Computed values

[r²SCAN+rVV10] normal-density amorphous SiO2 generated by bond switching, one Xe atom, most stable site in a single supercell, center 3.22 Å from the nearest unperturbed host atom, shortest guest–host distance d(Xe–O) = 3.30 Å, static (remark: the glass is a bond-switching model): Bader charge of Xe = 0.04 e, largest displacement of an atom of the glass = 0.11 Å, strain energy of the glass = 0.03 eV